PBEsol run on Fe5Co3B8 (space group Pmm2), Mn substituting for Fe (site 2 of 5), 20% Mn finished: density of states within about 0.4 eV of the Fermi level = 0.660 states/eV per atom, spin polarisation near the Fermi level = -22.74 %, net spin moment of the cell = 5.279 μB, largest spin moment on one atom = 1.588 μB
PBEsol run on Sc4RhCu2Ga (space group R-3m, rhombohedral), (10-10) face, 4.0 Å thick film finished: calculated band gap = 0.00 eV
HSE06 run on SnSi3C2Ge2 (space group Fmm2), (110) surface, 4.9 Å film finished: ionization energy = 5.02 eV
PBEsol run on PdFe4Pt2 (space group Cm, monoclinic) finished: density = 13.05 g/cm³, mean distance to the nearest neighbour = 2.563 Å, lattice constant a = 8.904 Å, lattice constant b = 2.683 Å, lattice constant c = 7.675 Å, β of the conventional cell = 92.59 °
r2SCAN-L run on LaCo2BP (space group I4mm), neutral P-on-B antisite, 25-atom cell finished: density of states within about 0.4 eV of the Fermi level = 0.678 states/eV per atom
PBEsol run on Sr2Rh4BiSb3 (space group C222, orthorhombic), neutral strontium-site vacancy (VSr), supercell size: 30 atoms finished: density of states within about 0.4 eV of the Fermi level = 0.689 states/eV per atom
PBEsol run on Pd8Te, slab cut parallel to the (110) plane, thickness: approx. 12 Å finished: work function = 5.07 eV
BEEF-vdW run on TaB (space group Cmcm), (100) surface, 9.8 Å film finished: density of states within about 0.2 eV of the Fermi level = 0.505 states/eV per atom
optB88-vdW run on Ag2CuInSe4 (space group I-42m, tetragonal), (100) face, 7.1 Å thick film finished: work function = 5.63 eV
BEEF-vdW run on HfNbN2 (space group Pbcm, orthorhombic), neutral niobium on the hafnium site (NbHf), 32-atom cell, μ_i = μ_i(pure element) (remark: doubtful: it includes the strain energy of another functional's geometry) finished: formation energy = 1.18 eV
r2SCAN-L run on CoNi2 (space group P-3m1) (remark: doubtful: it includes the strain energy of another functional's geometry) finished: formation energy = 0.00 eV per atom
PBEsol run on CaCr2B6 (space group Immm, orthorhombic), iron-for-chromium substitution (FeCr), sublattice concentration 1/6 (remark: doubtful: the average over energy may be far from the value at the Fermi level itself, and can even change the other way) finished: density of states within about 0.4 eV of the Fermi level = 0.446 states/eV per atom
r2SCAN+rVV10 run on CrIr2Rh (space group P4/mmm), neutral Ir-on-Cr antisite, 32-atom cell finished: density of states within about 0.4 eV of the Fermi level = 0.797 states/eV per atom, spin polarisation near the Fermi level = 27.67 %, net spin moment of the cell = 11.53 μB, largest spin moment on one atom = 2.569 μB
LDA run on Ti3Se (space group Cmcm, orthorhombic), (010) face, 9.4 Å thick film (remark: doubtful: it includes the strain energy of another functional's geometry) finished: surface energy = 2.22 J/m²
PBEsol run on ScRuCo2C (space group P4/mmm) finished: elastic constant C13 = 125.7 GPa, elastic constant C33 = 522.9 GPa, elastic constant C44 = 107.0 GPa, largest spin moment on one atom = 0.510 μB, Poisson's ratio (Hill average) = 0.276, longitudinal speed of sound in a polycrystal = 7.153 km/s
r2SCAN run on rhombohedral UCaO4, neutral calcium-site vacancy (VCa), 24-atom cell, μ_i = μ_i(pure element) finished: formation energy = 10.91 eV
PBEsol run on NbW4CrN6 (space group P-6m2, hexagonal), neutral tungsten-site vacancy (VW) (site 2 of 2), supercell size: 48 atoms (remark: not the ground state; doubtful) finished: mean outward shift of the defect site's first shell of neighbours = 0.031 Å, largest shift of a host atom = 0.249 Å
r2SCAN run on CdInGaSiAs4 (space group I-4, tetragonal) finished: transverse speed of sound in a polycrystal = 2.632 km/s, elastic Debye temperature = 299.4 K
r2SCAN run on Mg2CuAlSe4 (space group I-42m, tetragonal), sodium-for-magnesium substitution (NaMg), sublattice concentration 1/8 finished: lattice constant a = 5.762 Å, lattice constant c = 11.63 Å, mean distance from the doped site to its 4 nearest neighbours = 2.717 Å, change in volume per atom = 1.255 %
HSE06+D3(BJ) run on HfTaV2S8 (space group P2/m, monoclinic) finished: largest spin moment on one atom = 1.613 μB
PBEsol run on Ca3Ni7SiGe (space group R3m, rhombohedral) finished: longitudinal speed of sound in a polycrystal = 5.530 km/s, transverse speed of sound in a polycrystal = 3.027 km/s, elastic Debye temperature = 411.6 K
BEEF-vdW run on In6Al5GeP10Sb2 (space group Cm, monoclinic), dopants on mutually distant sites finished: density of states within about 0.4 eV of the Fermi level = 0.118 states/eV per atom
HSE06 run on MgCdZn4O6 (space group P3, trigonal) finished: calculated widest gap near the Fermi level = 2.587 eV, calculated gap between filled and empty levels = 2.587 eV
PBEsol run on lithium metaplumbate (Li2PbO3) (space group C2/c, monoclinic) finished: calculated band gap = 1.19 eV